Simulation summary

crystal	symmetry	case	method	result
CaVZnF₆	P312	+2.4% (0001) biaxial strain	HSE06	lattice constant a 5.479 Å; lattice constant c 4.710 Å; density 3.667 g/cm³; mean distance to the nearest neighbour 2.090 Å; shortest distance from Ca to its first shell of neighbours 2.306 Å; longest distance from Ca to its first shell of neighbours 2.306 Å
K₃Na₃Sb₂AsH₃	R3	-	r2SCAN+D3(BJ)-ATM	hole mass (harmonic mean over directions) 0.778 m_e
ScTiCu₄ZnAl	P4/mmm	-	LDA	density of states within about 0.2 eV of the Fermi level 0.377 states/eV per atom
In₂BiSbSe₄	P2/m	+1.6% (001) biaxial strain	HSEsol	computed band gap 0.00 eV